[ωB97X-D3(BJ)] protonolysis reaction WCl2I3(g) + HI(g) → WClI4(g) + HCl(g): activation entropy at 298 K and 1 bar relative to the separated reactants on the doublet surface = -156.8 J/(mol K), zero-point vibrational energy contribution to the enthalpy of activation from separated reactants along the doublet path = -2.3 kJ mol⁻¹
[ωB97X-D3(BJ)] gas-phase abstraction Mo((CH3)3CN)2(N(CH3)2)2 + CH3 → Mo((CH3)3CN)2(CH3NCH2)(N(CH3)2) + CH4: change in entropy from reactants to products at 298 K and 1 bar = 0.4 J/(mol K), ΔZPVE from reactants to products = 2.7 kJ mol⁻¹
[PBEsol on HSE06 geometries] wurtzite aluminium nitride (P63mc, no. 186), complex of a native N interstitial and a native N interstitial (N_i–N_i), charge +1, spin 1/2, about C1 symmetry, nucleus: N with 1 N at 1.39 Å and 3 Al at 1.88 to 1.97 Å, 2.38 Å from the atom with the most spin: isotropic hyperfine parameter A_iso of ¹⁴N = 3.63 MHz, ¹⁴N dipolar HFCC A_dip (A∥ = A_iso + 2A_dip) = 3.48 MHz, ¹⁴N quadrupole coupling constant e²qQ/h = 4.93 MHz, Voronoi spin population of the atom = 0.062 electrons
[r2SCAN-D4//ωB97X-D3(BJ)] gas-phase dissociation Mo(vtms)(CO)5 → Mo(CO)5 + SiMe3(vinyl), vtms: vinyltrimethylsilane (remark: not checked against measurements): dissociation energy at 0 K = 1.24 eV
[DFT-HSE06] monoclinic ZrO2 (P21/c), Bi on Zr's site, net spin 0 μB at charge +1 and 1 μB at charge 0 (remark: one charge is never the lowest (negative U); such values missed their lab check): emission FWHM at 0 K for electron capture in charge state +1 = 0.64 eV
[RPBE on r2SCAN geometries] trimolybdenum silicide (Mo3Si) (Pm-3n, no. 223), In atom occupying a Mo lattice site (In_Mo), chemical potentials bounded by the elemental phases or spontaneous vacancy formation, competing compounds not considered (remark: not checked against measurements): dissolution energy of In from bulk In (Mo-rich) = 3.32 eV, dissolution energy of In from bulk In (Si-rich) = 2.91 eV
[DFT-r2SCAN] InAlP2:Cd (P-4m2, [Cd] = 6.8×10²⁰ cm⁻³, 6.25% of Al sites), chemically ordered alloy, periodic neutral impurities, r2SCAN lattice of the undoped host, spin-orbit coupling neglected (remark: not checked against measurements): free-hole density normalized to the dopant density (p/N_dop) = 1
[PW6B95-D3(BJ)//ωB97X-D3(BJ)] gas-phase ligand-exchange reaction ZrHF3 + BH3 → ZrH2F2 + BH2F (remark: not checked against measurements): ΔH_r(T = 298 K) = 78.9 kJ mol⁻¹
[ωB97M-V without VV10//ωB97X-D3(BJ)] gaseous NiMe2(tmeda), name: dimethyl(tetramethylethylenediamine)nickel (remark: not checked against measurements): static isotropic electronic polarizability α_iso = 22.1 Å^3
[DFT-HSE06] diamond cubic elemental silicon, complex of Bi on a lattice site and the vacancy (Bi_Si–V_Si), charge +1, spin 1, about Cs symmetry, nucleus: Si with 3 Si at 2.34 to 2.35 Å, with the most spin, mean of 2 alike (remark: the ground state is unsure; the isotropic part lacks core polarization): smallest-magnitude principal value of the ²⁹Si hyperfine tensor = -99.9 MHz, median-magnitude eigenvalue of A(²⁹Si) = -100 MHz, largest-magnitude principal value of the ²⁹Si hyperfine tensor = -173 MHz
[r2SCAN+rVV10] Si0.5Ge0.5(100) with OH bonded to each dimer's Si and H bonded to its Ge, alternating from side to side along the dimer row, band of the antisymmetric C-H stretch of CH3 bonded to N (the higher in wavenumber of 2 such; 3 modes per cell) at the reacting site after the step O-H* + Hf(NMe2)4 → O-Hf(NMe2)3* + HNMe2, 1.2 nm² supercell (remark: one random arrangement of the alloy; the product may have lower forms): intensity-weighted mean harmonic frequency = 3075 1/cm, Morse-corrected vibrational frequency = 2943 1/cm, harmonic vibrational frequency upon H-to-D isotopic substitution = 2275 1/cm
[harmonic transition-state theory on rev-vdW-DF2] reaction Ru(CH2CHCH2)2(cod)* → Ru(CH2CHCH2)(cod)* + CH2CHCH2* on Ru(0001) precovered with 10.1 H per nm², 1.59 nm² cell, cod: 1,5-cyclooctadiene (remark: this method missed its lab check on clean surfaces' barriers; the search may have missed a lower arrangement of the layer; any barrier to entering the layer is left out; may be too fast, as any rise to the separated fragments isn't counted): log10 γ (reaction probability per gas-phase collision with the surface, no blocking by the layer, 300 °C) = 0.0
[r2SCAN on r2SCAN+rVV10 geometries] amorphous HfO2 with 6.7 OH per nm², intact adsorbed CF2, coverage 0.84 per nm² (remark: one small patch, and a learned potential made the glass; partly dissociated, with a bond stretched by over 18%; at best metastable, as a reacted form is lower; a bond of the surface opens): adsorbate-induced VL shift vs. the surface before adsorption = 0.31 eV
[r2SCAN+rVV10] bare tantalum (110) substrate, band of the bend of CH bonded to two C and two Ta (the 2nd highest in wavenumber of 9 such; 2 modes per cell) at the reacting site after the step RuCp2 → Ru(C5H5)* + C5H5*, 1.2 nm² supercell (remark: such values missed their lab check in r2SCAN+rVV10; the product may have lower forms): harmonic wavenumber of the lowest mode in the band = 1237 1/cm, maximum harmonic wavenumber among the band's modes = 1244 1/cm
[PBEsol ΔSCF on r2SCAN+rVV10 geometries] bare Co(0001) slab, O atom (bonded to 3 Co of the surface) of the adsorbed product of the step OMe* → O* + CH3* (earlier: OMe is adsorbed alone), surface concentration Γ = 1.19 nm⁻² (remark: not checked against measurements; the product may have lower forms): core-level O 1s binding-energy shift (relative to O bonded to H and C in gaseous MeOH, after adding the adsorbate-free surface's work function) = -4.41 eV
[RPBE] InP (F-43m), ordered alloy with C on 1 of 8 In sites, neutral In7CP8 cell of symmetry R3m, in tension along [111], other stresses relaxed (remark: may be of another magnetic state; the cell distorts with no load, and only one orientation of that was followed): σ_true (tension, ε = 15%) = 6.35 GPa, σ_true (tension, ε = 16.2%) = 6.27 GPa, σ_true (tension, ε = 17.5%) = 5.96 GPa
[LAK on r2SCAN geometries] amorphous indium gallium zinc oxide with an atomic ratio of In:Ga:Zn = 2:3:1, O atom (bonded to 1 In and 2 Ga; 3.28 Å from the defect) at interstitial H (charge -1; as H on metal; nearest metals In at 1.8 Å, Ga at 1.9 Å, In at 2.5 Å, Zn at 2.6 Å and In at 3.2 Å) (remark: such values missed their lab check; a learned potential made the glass; usually not the lowest form at this charge): C_Q (e²qQ/h) of ¹⁷O = 4.58 MHz
[r2SCAN+rVV10] Sb_2/TiC(100) (clean surface), lowest-energy geometry found, no chemical reaction with the support (remark: this method missed its lab check): −E_form per atom of the adsorbed cluster, relative to isolated adatoms (positive = stable) = 0.55 eV, ΔE for detaching one adatom to infinite separation on the surface = 1.11 eV, E_bind per atom, free-atom reference (positive = stable) = 3.26 eV
[DFT-PBEsol] platinum (Pt) (Fm-3m, no. 225), open [11-2] step on the (111) surface, no reconstruction, monolayer-high, from the (465) vicinal surface with 13.8 Å wide terraces (remark: the same calculation in r2SCAN+rVV10 missed its lab check): step energy per repeat unit along the edge = 707 meV, step line energy = 147.5 meV/Å
[HSE06 (relaxed in HSE06) + transition-state theory with r2SCAN prefactors] H interstitial in amorphous In-Ga-Zn-O (In:Ga:Zn = 3:1:1), averaged over samples (remark: a learned potential made the glass; the activation energy is too high, to judge by measurements): base-10 logarithm of the defect diffusivity in cm²/s at 100 °C, Fermi energy at the conduction band edge, with trapping at charge -1 = -18.0
[HSE06 + transition-state theory with r2SCAN prefactors] H interstitial in amorphous In-Ge-O (In:Ge = 5:1), averaged over samples (remark: a learned potential made the glass; the activation energy is too high, to judge by measurements on In-Ga-Zn oxides): base-10 logarithm of the defect diffusivity in cm²/s at 100 °C, Fermi energy at the conduction band edge, with trapping at charge -1 = -16.7, base-10 logarithm of the defect diffusivity in cm²/s at 200 °C, Fermi energy at the conduction band edge, with trapping at charge -1 = -13.5, base-10 logarithm of the defect diffusivity in cm²/s at 300 °C, Fermi energy at the conduction band edge, with trapping at charge -1 = -11.5, base-10 logarithm of the defect diffusivity in cm²/s at 400 °C, Fermi energy at the conduction band edge, with trapping at charge -1 = -10.1
[r2SCAN on HSE06 geometries] hexagonal gallium mononitride, Nb atom occupying a Ga lattice site (Nb_Ga), charge state 0, S = 1, approximately C_3v symmetry: summed spin population Σρ(Ga) = 0.19 electrons, summed spin population Σρ(N) = 0.34 electrons, summed spin population Σρ(Nb) = 1.47 electrons
[binary-encounter-Bethe (BEB) theory on G0W0 levels//ωB97X-D3(BJ)] gaseous MgCp(SiMe3), name: (cyclopentadienyl)(trimethylsilyl)magnesium (remark: not checked against measurements): electron energy at the peak of the ionisation cross section = 65 eV
[PBEsol ΔSCF on r2SCAN+rVV10 geometries] bare Cu2O(111), surface Cu atom (bonded to O, and to O of the adsorbate; 0.6 Å below the adsorbate-free surface's top heavy atom) beside intact adsorbed acetic acid, coverage 0.81 per nm² (remark: its lab check passed, but had no case like this; another termination may be more stable; the surface is metastable, as it has a lower form; includes a rearrangement of the slab; less sure for a transition metal in a compound): Cu 2p3/2 BE shift from the substrate signal = 0.28 eV
[r2SCAN+rVV10] Si2H6 on unpassivated, bare Al(111), molecularly adsorbed at 0.91 per nm²: deformation energy of the substrate = 0.00 eV, molecular deformation energy on adsorption = 0.02 eV, adsorbate-surface interaction energy relative to the deformed fragments = -0.31 eV, nonlocal vdW term of the adsorption energy = -0.20 eV
[rev-vdW-DF2] inward migration of nitrogen at the stepped (211) surface of rhodium, weakest-bound of 7 N adatoms per supercell (9.9 atoms/nm²), from its preferred subsurface site in the top 2.15 Å to its preferred site 2.15 to 4.3 Å below the surface, others still adsorbed (remark: not checked against measurements; a whole plane shifted sideways, so it may depend on the slab's size): overall energy barrier without zero-point correction = 1.50 eV, zero-point energy correction to the barrier = -0.02 eV, frequency prefactor evaluated at 300 °C = 7.4e+12 s⁻¹
[ωB97X-D3(BJ)] encounter complex for gas-phase conversion of TaH3F2 and AlH3 into TaH4F and AlH2F by ligand exchange, spin multiplicity 1: separation of the aluminum and fluorine atoms between which the reaction forms a bond = 4.13 Å, Al–F Mayer BO (bond made in the reaction) = 0.00
[DD-PBE0 on HSE06 geometries] hexagonal lanthanum sesquioxide, complex of a Si atom occupying a La lattice site and a Zr atom occupying a La lattice site (Si_La–Zr_La), charge +1, spin 1/2, about Cs symmetry, nucleus: La with 7 O at 2.37 to 2.65 Å, 3.6 Å from the atom with the most spin, mean of 2 alike (remark: this charge is never the stable one): Voronoi spin population of the atom = 0.039 electrons
[binary-encounter-Bethe (BEB) theory on G0W0 levels//ωB97X-D3(BJ)] gaseous GeFCl3, name: trichlorofluorogermane (remark: not checked against measurements): electron energy at the peak of the ionisation cross section = 76 eV
[r2SCAN-D4/SMD//B3LYP-D4 with no outer waters] the aqueous conversion of [Cu(C6H8N3O2)(H2O)4]⁺ (octahedral, doublet, ligand bound by 1 amine N and 1 ring N, protonated at ring N) to [Cu(C6H8N3O2)(H2O)2]⁺ (square pyramidal, doublet, ligand bound by 1 amine N, 1 carboxyl O and 1 ring N, protonated at ring N), balanced by liquid water; ligand, in any protonation state: L-histidinate (remark: not checked against measurements): change in standard Gibbs free energy at 25 °C = -6.6 kJ mol⁻¹
[HSE06 on r2SCAN geometries] amorphous indium gallium zinc oxide with an atomic ratio of In:Ga:Zn = 1:4:1, O atom (bonded to 1 In, 2 Ga and 1 Zn at 1.84 to 2.27 Å), melt-quench model no. 5, without defects (remark: such values missed their lab check; a learned potential made the glass): C_Q (e²qQ/h) of ¹⁷O = -2.92 MHz
[PBE0-D3(BJ)/SMD//B3LYP-D4] the aqueous cleavage of the Si-N bond of Si(NH2)3-N(SiH3)2 (a cluster model of silicon nitride) by H3PO4 with H3O⁺, 3 further explicit waters, etchant at 1 mol/L, its parts already together, associative path (remark: this method missed its lab check): G_rel of the fifth TS (3 H transfers) at 25 °C, referenced to the free reactants = -84.3 kJ mol⁻¹